First-principles data

## P₂S₃ [Pmn2₁], 2D sheet, 4-layer
HSE12s results
electron affinity: 3.33 eV

## Ga₅P₂Sb₃ [Imm2], (010) surface, film 10.3 angstroms in thickness
HSE06 results
ionisation energy: 5.10 eV

## AlGaMn₄, slab cut parallel to the (100) plane, film thickness ca. 8 Å, Miller indices {110} in the underlying tetragonal lattice, Si substitution at the outermost Al positions
r2SCAN results
computed Eg: 0.00 eV

## GeHfN₄Si [Cm], Ta-on-Hf substitution (TaHf) (6-fold site), substitution level 1/4
PBEsol results
substitutional energy: 1.51 eV